rev-vdW-DF2 predicts that the band of the O-H stretch of hydrogen-bonded OH bonded to Si (the higher in wavenumber of 2 such; one mode per cell) at the reacting site after the step O-H* + SiMe3(NEt2) → O-SiMe2(NEt2)* + CH4 on Q³ α-cristobalite SiO2(101) surface (4.9 SiOH nm⁻²) (1.6 nm² per periodic cell) (remark: such values missed their lab check in r2SCAN+rVV10; the product may have lower forms) has an ω_harm of 3385 cm^-1. r2SCAN+rVV10 gives initially clean NbN(100) after adsorption of 7.7 H atoms per nm² (0.78 nm² slab cell) (remark: a rebuilt layer, which a real surface needn't reach; from a provisional projection) a mean ICOHP per H–N bond, added H with 1 N neighbours of -8.81 eV and a mean BO(H–N) by ICOBI, added H bonded to 1 N of 0.85. PBEsol on HSE06 geometries gives Fe on Ga's site next to Sn on Ga's site in wurtzite GaN (space group P63mc) (charge 0, spin 2, about Cs symmetry, nucleus: Sn with 4 N at 2.00 to 2.07 Å, part of the defect, 3.25 Å from the atom with the most spin) a spin density integrated over the atom's Voronoi cell of -0.002 electrons. r²SCAN predicts that a Ga atom (with a share of the trapped electrons; neighbours O at 1.85, 1.90 and 1.93 Å; nearest metal Ga at 2.47 Å; 3.62 Å from the defect) at interstitial H (charge -1; as a hydroxyl; nearest metals Ga at 2.4 Å, Ga at 2.4 Å, Ga at 2.6 Å, Ga at 2.6 Å and Ga at 2.6 Å) in a-Ga2O3 (remark: such values missed their lab check; a learned potential made the glass; metals trap two of the electrons; includes a lasting rearrangement of the glass) has a ⁷¹Ga C_Q of -21.3 MHz and an electric field gradient asymmetry parameter of 0.77. RPBE on r2SCAN geometries gives Na migration by the vacancy mechanism in IrO2 (space group P42/mnm) (on Ir's site, paired with a vacancy of Ir, rich limits set by the pure elements or spontaneous vacancies, ignoring other compounds) (remark: the same calculation in r2SCAN missed its lab check; a structure wasn't relaxed in its final electronic state; a saddle isn't fully relaxed; diffusion in real samples may be far faster) an activation energy of diffusion with equilibrium vacancies, Ir-rich of 5.70 eV and an activation energy of diffusion with equilibrium vacancies, O-rich of 3.88 eV. harmonic transition-state theory on r2SCAN+rVV10//rev-vdW-DF2 predicts that the reaction CH3CH2I* → C2H5* + I* on Ru(0001) precovered with 0.6 p-cymene per nm² (1.59 nm² cell, cymene: p-cymene) (remark: the same calculation in rev-vdW-DF2 missed its lab check on clean surfaces' barriers) has a log10(kf/s⁻¹) at 200 °C of 9.0, a log10(kf/s⁻¹) at 300 °C of 9.7, a log10(kf/s⁻¹) at 400 °C of 10.2 and a 300 °C reverse rate constant per site at unit coverages, log10(k/s⁻¹) of -5.3. LAK on r2SCAN geometries predicts that an O atom (bonded to 1 In and 2 Ga; 3.57 Å from the defect) at an O vacancy (charge +2; the missing O was bonded to 1 In, 1 Ga and 1 Zn; nearest metals Zn at 2.4 Å, Ga at 2.8 Å, In at 2.9 Å, Ga at 3.1 Å and Ga at 3.2 Å) in amorphous In-Ga-Zn-O (In:Ga:Zn = 1:2:1) (remark: such values missed their lab check; a learned potential made the glass) has an oxygen-17 quadrupolar coupling C_Q of 4.09 MHz. LAK on r2SCAN geometries predicts that a Zn atom (bonded to 4 O; 3.51 Å from the defect) at interstitial H (charge -1; as H on metal; nearest metals Zn at 1.7 Å, Zn at 1.8 Å, In at 3.0 Å, Ga at 3.0 Å and In at 3.2 Å) in amorphous In-Ga-Zn-O (In:Ga:Zn = 2:1:2) (remark: such values missed their lab check; a learned potential made the glass; usually not the lowest form at this charge; the sign means little, as η is near 1) has a ⁶⁷Zn quadrupolar coupling constant C_Q of -20.2 MHz. HSE06 ΔSCF gives a Zn atom (bonded to 4 O at 1.92 to 2.08 Å; 3.3 Å from the defect's centre; 1.7 Å into the amorphous InGaZnO4 from the interface) at an O vacancy with added 2 H (charge +4; 1.9 Å into the amorphous InGaZnO4 from the interface) in a stack of Al2O3 on InGaZnO4 (both amorphous) (remark: atoms' shifts narrowly missed their lab check; one small model of the interface; includes a wider rearrangement of the stack; atoms move off their sites; the passivant doesn't stay bonded at the defect) a Zn 2p BE shift vs. the same atom without the defect of 0.77 eV. vdW-DF2 predicts that CoCp2 adsorbed on bare NiSi(010), in the setting Pnma, whose b is the shortest axis (coverage 0.89 per nm², intact) (remark: not checked against measurements; the slab relaxes otherwise than in r2SCAN+rVV10; partly dissociated, with a bond stretched by over 18%; the thin slab distorts; the surface is metastable, as it has a lower form; a bond of the surface opens) has an adsorption energy, defined as E(adsorbate/surface) − E(surface) − E(free adsorbate) of -1.30 eV. PBEsol ΔSCF on r2SCAN+rVV10 geometries predicts that a C atom (in C4H10Al; bonded to 3 H and C; 1.5 Å above the adsorbate-free surface's top heavy atom) of reacted AlEt3 (split into C4H10Al (on O) and C2H5 (on Zn)) on hydroxylated wz-ZnO(0001) (5.6 μ-OH nm⁻²) (adsorption density 0.92 nm⁻²) (remark: its lab check passed, but had no case like this; the slab has an unscreened polarization field; the slab's own field lowers the top's lines by roughly 0.2 eV against the substrate's; other products may be lower) has an EB(C 1s) (adsorbate-free surface E_vac = 0, calibrated to one experimental line) of 288.12 eV. r2SCAN on r2SCAN+rVV10 geometries predicts that a C atom (bonded to 2 O, and to O and Zr of the surface) of intact adsorbed CO2 on bare monoclinic-phase ZrO2 (-111) substrate (adsorption density 0.75 nm⁻²) has a ground-state q_Bader(C) of 2.30 e.